Simulation summary

Compound & Symmetry & Case & Method & Remark & Result \\
\hline
YPtGe2 & Immm & r2SCAN structure, axes a < b < c & DFT (r2SCAN) & - & G/A (ballistic) across (111) 0.328 ×10¹⁵ S/m² \\
orthorhombic intermetallic LiIr$_3$ & Imm2, no. 44 & - & LAK & not checked against measurements & G/A (ballistic) across (111) 1.08 ×10¹⁵ S/m²; average Sharvin conductance per unit area over all plane orientations 0.955 ×10¹⁵ S/m² \\
orthorhombic intermetallic ScPtGa & Pnma, no. 62 & - & RPBE & not checked against measurements & G/A (ballistic) across (001) 0.377 ×10¹⁵ S/m²; G/A (ballistic) across (100) 0.628 ×10¹⁵ S/m²; G/A (ballistic) across (010) 0.517 ×10¹⁵ S/m²; G/A (ballistic) across (110) 0.592 ×10¹⁵ S/m²; G/A (ballistic) across (101) 0.575 ×10¹⁵ S/m²; G/A (ballistic) across (011) 0.493 ×10¹⁵ S/m² \\